| Compound | Space group | Method | Result |
|---|---|---|---|
| chalcopyrite CuAlSe2 | I-42d | r2SCAN with spin-orbit coupling | overall uniaxial spin fraction at the valence band maximum in r²SCAN 50 %; CB-edge spin splitting Δc from r2SCAN 0.000 meV; r2SCAN k-linear spin-splitting coefficient at the CBM 0.02 eV Å; relative weight of the Rashba component in the r2SCAN conduction-band-edge spin texture 0.00 %; valence-band-edge valley splitting calculated with r²SCAN 0.000 meV |
| monoclinic Cu2Ga2Te3S | #5 | r2SCAN with spin-orbit coupling | overall uniaxial spin fraction at the valence band maximum in r²SCAN 74 %; CB-edge spin splitting Δc from r2SCAN 16 meV; r2SCAN k-linear spin-splitting coefficient at the CBM 0.82 eV Å; relative weight of the Rashba component in the r2SCAN conduction-band-edge spin texture 96 %; proportion of conduction band edge spin polarization along one axis, r2SCAN meta-GGA 70 %; overall weight of one spin axis in the CB-edge spin texture with the r2SCAN meta-GGA 70 % |
| orthorhombic AgInTeSe | #24 | r2SCAN with spin-orbit coupling | overall uniaxial spin fraction at the valence band maximum in r²SCAN 91 %; CB-edge spin splitting Δc from r2SCAN 0.000 meV; r2SCAN k-linear spin-splitting coefficient at the CBM 0.11 eV Å; relative weight of the Rashba component in the r2SCAN conduction-band-edge spin texture 0.00 %; proportion of conduction band edge spin polarization along one axis, r2SCAN meta-GGA 73 %; overall weight of one spin axis in the CB-edge spin texture with the r2SCAN meta-GGA 73 % |